First-principles data

Task: estimate the r²SCAN result for Al on Ge's site in alpha-quartz GeO2 in P3121 (charge -1, atom: Ge with 4 O at 1.71 to 1.77 Å, 3.1 Å from the defect).
Answer: ground-state partial charge on germanium from Bader analysis 2.51 e and shift in the QTAIM atomic charge of Ge from its value in the defect-free crystal -0.01 e

Task: estimate the r2SCAN ΔSCF on r2SCAN+rVV10 geometries result for an N atom (bonded to 3 C; one of 2 alike) of gaseous 1,3-dimethylimidazol-2-ylidene (IMe) (isolated gas-phase molecule).
Answer: vacuum-referenced N 1s core-level binding energy calibrated against one experimental peak 405.80 eV, N 1s binding energy shift relative to N bonded to 3 H in gas-phase NH3 0.28 eV, initial-state part of BE(N 1s) − BE(1s of N bonded to 3 H in NH3 gas) 1.87 eV and final-state effect on the N 1s core-electron binding energy shift from N bonded to 3 H in gaseous NH3 -1.59 eV

Task: estimate the ωB97M-V//ωB97X-D3(BJ) result for gaseous NHCl2 (name: dichloroamine).
Answer: Cl 3p AO contribution to the ionized MO (vertical ionization) 54 %, N 2p AO contribution to the ionized MO (vertical ionization) 38 %, N 2s AO contribution to the ionized MO (vertical ionization) 6 % and RMS radius of the orbital vacated by vertical ionization 1.6 Å

Task: estimate the rev-vdW-DF2 on r2SCAN+rVV10 geometries result for one Mn atom on suspended single-layer 1H-WSe2 with one O substituting for Se on the upper side (remark: the same calculation in r2SCAN+rVV10 missed its lab check).
Answer: binding energy at the most stable site, relative to the free atom (positive = bound) 0.99 eV, energy at the penetration transition state, referenced to the free atom 0.34 eV, ΔE at the most stable site, relative to an adatom on the defect-free sheet -0.63 eV and saddle-point energy for permeation through the sheet, relative to an adatom on the pristine sheet 0.70 eV